First-principles data

- FeTe (space group Cmme): r2SCAN+rVV10 formation energy from the elements -0.10 eV/atom
- AlB2-type B2Y: r²SCAN formation energy from the elements -0.63 eV/atom
- BaMn3O14P4 (space group P2_1/c): r2SCAN+U formation energy from the elements -2.63 eV/atom
- BK2NaP2 (space group C2/m): r2SCAN+rVV10 formation energy from the elements -0.53 eV/atom
- F6Li2Ru (space group P4_2/mnm): r²SCAN formation energy from the elements -2.57 eV/atom
- ordered Mg0.5Cd0.5O (space group Cm): r²SCAN formation energy from the elements -1.99 eV/atom
- O6PtSr2Y (space group P2_1/c): r²SCAN formation energy from the elements -2.48 eV/atom
- Cl2Cs2MnO6V2 (space group Cmm2): r2SCAN+U formation energy from the elements -2.30 eV/atom
- AsClNbO5Rb (space group P4/nmm): r²SCAN formation energy from the elements -2.13 eV/atom
- O5Ta2 (space group Pbam): r²SCAN formation energy from the elements -2.98 eV/atom; vs expt.: O5Ta2 (phase not stated): formation enthalpy = -2091.6 kJ/mol (298 K)
- CoLa2NiO6 (space group R-3): r2SCAN+U formation energy from the elements -2.53 eV/atom
- KCuHfS3 (space group Cmcm): r²SCAN formation energy from the elements -1.48 eV/atom
- P4Zr7 (space group C2/m): r²SCAN formation energy from the elements -1.29 eV/atom
- Zn2In2S5 (space group R3m): r2SCAN+rVV10 formation energy from the elements -0.78 eV/atom
- AlCr3S8Zn2 (space group R-3m): r²SCAN formation energy from the elements -1.11 eV/atom
- BiInS2 (space group R-3m): r2SCAN+rVV10 formation energy from the elements -0.55 eV/atom